Computed values

With rev-vdW-DF2, we obtain for Pb2Ge2S3Se3 in C2/m an a-axis length of 18.47 Å, a b of 3.764 Å, a cell parameter along the c axis of 7.092 Å, a density of 6.057 g/cm^3, a mean NN distance of 2.608 Å and a lattice parameter β (conventional cell) of 96.99 degrees.

With rVV10, we obtain for Pb3BrI5 in P3m1 a B0 of 17 GPa.

With PBEsol, we obtain for Si3Ge5 in Pm a theoretical energy gap of 0.19 eV.

Calculations on Hf3SnO8 in P2/m (under 3 GPa) with HSE06 yield a theoretical energy gap of 4.71 eV.